gas-phase reaction Zr(OtBu)4 → Zr(OH)(OtBu)3 + Me2C=CH2
functional: transition-state theory on PBE0-D3(BJ)
remark: not checked against measurements
log10 of the high-pressure rate constant in s⁻¹ (200 °C): -14.9
log10 of the high-pressure rate constant in s⁻¹ (300 °C): -10.0
log10 of the high-pressure rate constant in s⁻¹ (400 °C): -6.6

gas-phase reaction In(OEt) → In(OH) + C2H4
functional: transition-state theory on CCSD(T)//PBE0-D3(BJ)
remark: not checked against measurements
log10 of the high-pressure rate constant in s⁻¹ (200 °C): -15.0
log10 of the high-pressure rate constant in s⁻¹ (300 °C): -10.0
log10 of the high-pressure rate constant in s⁻¹ (400 °C): -6.4

gas-phase reaction InH2(NEtMe) → InH2(NHMe) + C2H4
functional: transition-state theory on ωB97M-V//PBE0-D3(BJ)
remark: not checked against measurements
log10 of the high-pressure rate constant in s⁻¹ (200 °C): -17.2
log10 of the high-pressure rate constant in s⁻¹ (300 °C): -11.8
log10 of the high-pressure rate constant in s⁻¹ (400 °C): -8.0

gas-phase reaction BiH2Br → BiH + HBr
functional: transition-state theory on ωB97M-V
remark: not checked against measurements; spin-contaminated; the products need a change of spin
log10 of the high-pressure rate constant in s⁻¹ (200 °C): -1.3
log10 of the high-pressure rate constant in s⁻¹ (300 °C): 1.4
log10 of the high-pressure rate constant in s⁻¹ (400 °C): 3.2

the gas-phase reaction WHF5 → WF4 + HF
functional: transition-state theory on r2SCAN-D4//PBE0-D3(BJ)
remark: not checked against measurements
log10 of the high-pressure rate constant in s⁻¹ (200 °C): -3.7
log10 of the high-pressure rate constant in s⁻¹ (300 °C): -0.6
log10 of the high-pressure rate constant in s⁻¹ (400 °C): 1.6

gas-phase reaction GeCl3(OEt) → GeHCl3 + MeCHO
functional: transition-state theory on r2SCAN-D4//PBE0-D3(BJ)
remark: not checked against measurements
log10 of the high-pressure rate constant in s⁻¹ (200 °C): -14.8
log10 of the high-pressure rate constant in s⁻¹ (300 °C): -9.7
log10 of the high-pressure rate constant in s⁻¹ (400 °C): -6.2

gas-phase reaction Si(OMe)3(StBu) → Si(OMe)3(SH) + Me2C=CH2
functional: transition-state theory on ωB97M-V//PBE0-D3(BJ)
remark: not checked against measurements
log10 of the high-pressure rate constant in s⁻¹ (200 °C): -9.0
log10 of the high-pressure rate constant in s⁻¹ (300 °C): -5.0
log10 of the high-pressure rate constant in s⁻¹ (400 °C): -2.1

the gas-phase reaction AlMe2(OiPr) → AlMe2(OH) + propene
functional: transition-state theory on PBE0-D3(BJ)
remark: not checked against measurements
log10 of the high-pressure rate constant in s⁻¹ (200 °C): -15.2
log10 of the high-pressure rate constant in s⁻¹ (300 °C): -10.1
log10 of the high-pressure rate constant in s⁻¹ (400 °C): -6.5

the gas-phase reaction GaCl2(NHEt) → GaHCl2 + HN=CHMe
functional: transition-state theory on r2SCAN-D4//PBE0-D3(BJ)
remark: not checked against measurements
log10 of the high-pressure rate constant in s⁻¹ (200 °C): -3.7
log10 of the high-pressure rate constant in s⁻¹ (300 °C): -0.8
log10 of the high-pressure rate constant in s⁻¹ (400 °C): 1.3

gas-phase reaction NbH(OEt)4 → Nb(OEt)3 + EtOH
functional: transition-state theory on ωB97M(2)//PBE0-D3(BJ)
remark: not checked against measurements; the saddle lies below the separated products
log10 of the high-pressure rate constant in s⁻¹ (200 °C): -8.7
log10 of the high-pressure rate constant in s⁻¹ (300 °C): -4.8
log10 of the high-pressure rate constant in s⁻¹ (400 °C): -2.0

gas-phase reaction BCl2(NHtBu) → BCl2(NH2) + Me2C=CH2
functional: transition-state theory on CCSD(T)//PBE0-D3(BJ)
remark: not checked against measurements
log10 of the high-pressure rate constant in s⁻¹ (200 °C): -19.7
log10 of the high-pressure rate constant in s⁻¹ (300 °C): -13.7
log10 of the high-pressure rate constant in s⁻¹ (400 °C): -9.5

gas-phase reaction Li(OMe) → LiH + HCHO
functional: transition-state theory on PBE0-D3(BJ)
remark: not checked against measurements; the saddle lies below the separated products
log10 of the high-pressure rate constant in s⁻¹ (200 °C): -9.0
log10 of the high-pressure rate constant in s⁻¹ (300 °C): -4.4
log10 of the high-pressure rate constant in s⁻¹ (400 °C): -1.2

gas-phase reaction Ge(iPr)Cl3 → GeHCl3 + propene
functional: transition-state theory on PBE0-D3(BJ)
remark: not checked against measurements
log10 of the high-pressure rate constant in s⁻¹ (200 °C): -25.9
log10 of the high-pressure rate constant in s⁻¹ (300 °C): -19.1
log10 of the high-pressure rate constant in s⁻¹ (400 °C): -14.2

gas-phase reaction TeHEt → Te + C2H6
functional: transition-state theory on r2SCAN-D4//PBE0-D3(BJ)
remark: not checked against measurements; the products need a change of spin
log10 of the high-pressure rate constant in s⁻¹ (200 °C): -4.2
log10 of the high-pressure rate constant in s⁻¹ (300 °C): -1.2
log10 of the high-pressure rate constant in s⁻¹ (400 °C): 1.0

gas-phase reaction SiCl3(NHtBu) → SiCl3(NH2) + Me2C=CH2
functional: transition-state theory on PBE0-D3(BJ)
remark: not checked against measurements
log10 of the high-pressure rate constant in s⁻¹ (200 °C): -15.1
log10 of the high-pressure rate constant in s⁻¹ (300 °C): -10.0
log10 of the high-pressure rate constant in s⁻¹ (400 °C): -6.4

the gas-phase reaction Zr(NMe2)3(OEt) → Zr(NMe2)3(OH) + C2H4
functional: transition-state theory on CCSD(T)//PBE0-D3(BJ)
remark: not checked against measurements
log10 of the high-pressure rate constant in s⁻¹ (200 °C): -18.0
log10 of the high-pressure rate constant in s⁻¹ (300 °C): -12.5
log10 of the high-pressure rate constant in s⁻¹ (400 °C): -8.6